[r2SCAN] Ga5Y2 (C2/m): average net Bader charge per Y atom = 1.62 e, average net Bader charge per Ga atom = -0.65 e
[r2SCAN] CuNi3Pd2 (C2/m): average net Bader charge per Ni atom = 0.11 e, average net Bader charge per Pd atom = -0.26 e, average net Bader charge per Cu atom = 0.19 e
[r2SCAN] AgH2LiPd2 (Cmmm): average net Bader charge per Li atom = 0.87 e, average net Bader charge per Pd atom = -0.27 e, average net Bader charge per Ag atom = 0.02 e, average net Bader charge per H atom = -0.18 e
[r²SCAN+rVV10] ordered Na0.5Li0.5GeCl3 (R3): average net Bader charge per Na atom = 0.88 e, average net Bader charge per Li atom = 0.92 e, average net Bader charge per Ge atom = 1.17 e, average net Bader charge per Cl atom = -0.69 e
[r2SCAN] AlAs2Ni7 (I4/mmm): average net Bader charge per Ni atom = -0.22 e, average net Bader charge per Al atom = 2.01 e, average net Bader charge per As atom = -0.24 e
[r2SCAN] LaRuSi3 (I4mm): average net Bader charge per La atom = 1.52 e, average net Bader charge per Ru atom = -1.36 e, average net Bader charge per Si atom = -0.05 e
[r2SCAN] B2FeRu5Y2 (P4/mbm): average net Bader charge per Y atom = 1.60 e, average net Bader charge per Fe atom = 0.33 e, average net Bader charge per Ru atom = -0.54 e, average net Bader charge per B atom = -0.41 e
[r2SCAN] HfN2Ta (Pbcm): average net Bader charge per Hf atom = 1.95 e, average net Bader charge per Ta atom = 1.70 e, average net Bader charge per N atom = -1.83 e
[r2SCAN] InMg2Pd2 (P4/mbm): average net Bader charge per Mg atom = 1.58 e, average net Bader charge per Pd atom = -1.59 e, average net Bader charge per In atom = 0.02 e
[r2SCAN] Y3Cu4Ge2Si2 (Immm): average net Bader charge per Y atom = 1.67 e, average net Bader charge per Cu atom = -0.31 e, average net Bader charge per Ge atom = -0.82 e, average net Bader charge per Si atom = -1.07 e
[r2SCAN] PrYbS3 (Cmcm): average net Bader charge per Pr atom = 1.98 e, average net Bader charge per Yb atom = 1.85 e, average net Bader charge per S atom = -1.28 e
[r2SCAN] Hf2SbZn (P21/m): average net Bader charge per Hf atom = 1.29 e, average net Bader charge per Zn atom = -1.11 e, average net Bader charge per Sb atom = -1.48 e
[r2SCAN] AlHf8 (I4/mmm): average net Bader charge per Hf atom = 0.14 e, average net Bader charge per Al atom = -1.07 e
[r2SCAN] GaO4Sb (I41md): average net Bader charge per Ga atom = 2.06 e, average net Bader charge per Sb atom = 3.11 e, average net Bader charge per O atom = -1.29 e
[r²SCAN+U] BaLaCoTaO6 (Cm): average net Bader charge per Ba atom = 1.57 e, average net Bader charge per La atom = 2.17 e, average net Bader charge per Co atom = 1.42 e, average net Bader charge per Ta atom = 2.94 e, average net Bader charge per O atom = -1.35 e
[r2SCAN] GaRhY (Pnma): average net Bader charge per Y atom = 1.65 e, average net Bader charge per Rh atom = -1.51 e, average net Bader charge per Ga atom = -0.14 e